{"formula": "C in place of O with additional H near the interface of amorphous SiO2 atop amorphous InGaZnO4 in model 2", "case": "3.7 Å deep in a-InGaZnO4, measured from interface 1", "xc": "HSE06", "remark": "one site in one model; this method missed its lab check", "Fermi contact term of the C-13 hyperfine interaction on the highest-spin-density atom, charge state 0 [MHz]": 63.3}